- Ni3Al/amorphous Al2O3: r2SCAN with HSE06 band edges (remark: a learned potential made the glass; doubtful) hole barrier 4.12 eV
- crystalline Mo3VN4 on amorphous HfO2: r²SCAN (remark: a learned potential made the glass; this method failed its lab check) effective work function 4.101 eV